| Compound | System | Functional | Remark | Gas-phase electronic part of the Gibbs energy barrier at 25 °C [kJ/mol] | Continuum solvation part of the Gibbs energy barrier at 25 °C [kJ/mol] | Zero-point part of the Gibbs energy barrier at 25 °C [kJ/mol] | Thermal enthalpy part of the Gibbs energy barrier at 25 °C [kJ/mol] | Entropic (-TΔS) part of the Gibbs energy barrier at 25 °C [kJ/mol] |
|---|---|---|---|---|---|---|---|---|
| the aqueous cleavage of the Ge-O bond of Ge(GeH3)3-OGeH3 (a cluster model of germanium's native oxide) by H2O2 (keeping its O-O bond) | 3 further explicit waters, etchant at 1 mol/L, direct path with no adduct | ωB97M-V/SMD//B3LYP-D4 | this method missed its lab check; rough, as its top isn't a saddle | 117.4 | -58.9 | -4.0 | 0.9 | 52.6 |